Computed values

Os3Si (Fm-3m) by rVV10 => volume per atom 15 Å3/atom
Ag3P11 (#8), -1% equibiaxial strain in (100) by PBEsol => theoretical minimum vertical band gap 1.049 eV